Calculated properties

HISe₂Y₂ (space group Pmm2, No. 25), biaxial ε∥ = -1.5%, (010) plane
functional: PET-MAD-S 1.6 (machine-learned potential)
ΔE vs. the undeformed cell: 3.168 meV/atom
mean in-plane stress (negative in compression): -1.427 GPa

Ga₂SeTe (space group R3m, No. 160), biaxial ε∥ = -2.4%, (0001) plane
functional: rev-vdW-DF2
ΔE vs. the undeformed cell: 9.629 meV/atom
mean in-plane stress (negative in compression): -2.358 GPa

C₆GeSi₅ (space group P3m1, No. 156), uniaxial ε_[112̄0] = +3%, ε⊥ = 0
functional: CHGNet 0.3.0 (machine-learned potential)
ΔE vs. the undeformed cell: 7.534 meV/atom
uniaxial normal stress (compression negative): 7.704 GPa

iron boride (FeB₄) (space group Pnnm, No. 58), biaxial ε∥ = +1.5%, (010) plane
functional: PET-OMAD-S (machine-learned potential)
ΔE vs. the undeformed cell: 4.730 meV/atom
mean in-plane stress (negative in compression): 7.048 GPa

Mo2TeS3 (space group Cm), +3% uniaxial strain along [001]
functional: CHGNet 0.3.0+D3(BJ) (machine-learned potential)
ΔE vs. the undeformed cell: 5.511 meV/atom
uniaxial normal stress (compression negative): 3.137 GPa

O₈SiSn₃ (space group P2, No. 3), uniaxial ε_[100] = +3%, ε⊥ = 0
functional: rigid-ion Morse (force field)
ΔE vs. the undeformed cell: 9.781 meV/atom
uniaxial normal stress (compression negative): 9.362 GPa

Si5C3Ge2 (space group R3m), +2% biaxial strain in the (0001) plane
functional: PBE
remark: doubtful
ΔE vs. the undeformed cell: 7.433 meV/atom

beta-tridymite O₂Si (space group P6₃/mmc, No. 194), biaxial ε∥ = -2%, (112̄0) plane
functional: BKS (force field)
ΔE vs. the undeformed cell: 10.01 meV/atom
mean in-plane stress (negative in compression): -4.657 GPa

corundum-type In₂O₃, shear strain of +1.5% between the [11̄00] and [0001] directions
functional: LDA
ΔE vs. the undeformed cell: 0.552 meV/atom
stress in shear: 0.930 GPa

Mn-Fe-Co-Ni compound MnFeCoNi (space group Pmm2, No. 25), uniaxial ε_[100] = +1.6%, ε⊥ = 0
functional: MACE-MPA-0 (machine-learned potential)
ΔE vs. the undeformed cell: 1.909 meV/atom
uniaxial normal stress (compression negative): 3.259 GPa

chalcopyrite BeSiN2 (space group I-42d), -1.2% uniaxial strain along [001]
functional: PBE
ΔE vs. the undeformed cell: 1.178 meV/atom
uniaxial normal stress (compression negative): -3.573 GPa

Mo₄S₄Se₃Te (space group P3m1, No. 156), biaxial ε∥ = +0.75%, (0001) plane
functional: PBE+D3(BJ)
ΔE vs. the undeformed cell: 1.405 meV/atom
mean in-plane stress (negative in compression): 1.770 GPa

Ge₂Si₂TaW (space group C2/m, No. 12), biaxial ε∥ = +1%, (010) plane
functional: PET-MAD-S 1.6 (machine-learned potential)
ΔE vs. the undeformed cell: 3.179 meV/atom
mean in-plane stress (negative in compression): 3.424 GPa

Ti-Ta-Nb-Co compound TiTaNbCo₉ (space group P4mm, No. 99), biaxial ε∥ = -2%, (001) plane
functional: PET-OMat-S (machine-learned potential)
ΔE vs. the undeformed cell: 8.923 meV/atom
mean in-plane stress (negative in compression): -6.234 GPa

cadmium zinc tungsten oxide (CdZnW₂O₈) (space group P2, No. 3), ε_[010] = -1.5%, uniaxial
functional: PET-OMat-S (machine-learned potential)
ΔE vs. the undeformed cell: 0.876 meV/atom
uniaxial normal stress (compression negative): -1.551 GPa

magnesium zinc tin oxide (MgZnSn₂O₆) (space group Pm, No. 6), ε_[010] = +1%, uniaxial
functional: PET-OMAD-S (machine-learned potential)
ΔE vs. the undeformed cell: 0.288 meV/atom
uniaxial normal stress (compression negative): 0.770 GPa

ZrV3O8 (space group C2/m), -3% uniaxial strain along [010]
functional: PET-OMat-S (machine-learned potential)
ΔE vs. the undeformed cell: 8.465 meV/atom
uniaxial normal stress (compression negative): -8.181 GPa

Zr-Mo-Fe compound Zr₄Mo₅Fe₃ (space group C2/m, No. 12), ε_[010] = +1%, uniaxial
functional: PET-OMat-S (machine-learned potential)
ΔE vs. the undeformed cell: 0.672 meV/atom
uniaxial normal stress (compression negative): 1.334 GPa

Ba₂Ca₂Cu₃HgO₈ (space group P4/mmm, No. 123), biaxial ε∥ = +1%, (001) plane
functional: PET-OMAD-S (machine-learned potential)
ΔE vs. the undeformed cell: 2.435 meV/atom
mean in-plane stress (negative in compression): 2.615 GPa

antiperovskite AlCLa₃, biaxial ε∥ = -1.5%, (001) plane
functional: PBE
ΔE vs. the undeformed cell: 4.942 meV/atom
mean in-plane stress (negative in compression): -1.913 GPa

brookite TiO2 (space group Pbca), +5.4% shear strain between [010] and [001]
functional: r2SCAN
ΔE vs. the undeformed cell: 9.566 meV/atom
stress in shear: 5.258 GPa

orthorhombic LaScO3 (space group Pnma), +2.4% biaxial strain in the (001) plane
functional: MACE-MPA-0 (machine-learned potential)
ΔE vs. the undeformed cell: 11.64 meV/atom
mean in-plane stress (negative in compression): 5.602 GPa

AlGeO₈SiTa (space group I4̄m2, No. 119), biaxial ε∥ = +1%, (001) plane
functional: PET-OMat-S (machine-learned potential)
ΔE vs. the undeformed cell: 2.548 meV/atom
mean in-plane stress (negative in compression): 3.869 GPa

GeSn7 (space group P-43m), -1.6% uniaxial strain along [110]
functional: PET-OMat-S (machine-learned potential)
ΔE vs. the undeformed cell: 1.696 meV/atom
uniaxial normal stress (compression negative): -0.937 GPa

hcp Ru (space group P63/mmc), -1.5% biaxial strain in the (10-10) plane
functional: EAM (force field)
ΔE vs. the undeformed cell: 15.32 meV/atom
mean in-plane stress (negative in compression): -12.92 GPa

Cd₃HgSe₂Te₂ (space group Pmm2, No. 25), biaxial ε∥ = -2%, (001) plane
functional: PBE+D3
ΔE vs. the undeformed cell: 2.577 meV/atom
mean in-plane stress (negative in compression): -0.697 GPa

hafnium titanium silicide (HfTiSi₄) (space group Amm2, No. 38), ε_[100] = +2%, uniaxial
functional: MACE-MPA-0 (machine-learned potential)
ΔE vs. the undeformed cell: 5.063 meV/atom
uniaxial normal stress (compression negative): 5.276 GPa

gallium phosphide (GaP) (space group R3̄m, No. 166), +1.5% biaxial (0001) strain at constant perpendicular cell length
functional: PBE
ΔE vs. the undeformed cell: 5.245 meV/atom
mean in-plane stress (negative in compression): 2.499 GPa

scandium aluminum nitride (Sc₃AlN₄) (space group Cmmm, No. 65), ε_[001] = +2%, uniaxial
functional: PBEsol
ΔE vs. the undeformed cell: 5.028 meV/atom
uniaxial normal stress (compression negative): 7.553 GPa

TaNbAl6 (space group P4/mmm), +0.5% biaxial strain in the (001) plane
functional: MACE-MPA-0 (machine-learned potential)
ΔE vs. the undeformed cell: 0.910 meV/atom
mean in-plane stress (negative in compression): 1.875 GPa

AsGa₂InP₂ (space group Imm2, No. 44), ε_[100] = -1.2%, uniaxial
functional: PBE
ΔE vs. the undeformed cell: 1.145 meV/atom
uniaxial normal stress (compression negative): -1.294 GPa

Sr4Fe4O11 (space group Cmmm), -1% uniaxial strain along [001]
functional: MACE-MPA-0 (machine-learned potential)
ΔE vs. the undeformed cell: 0.906 meV/atom
uniaxial normal stress (compression negative): -2.272 GPa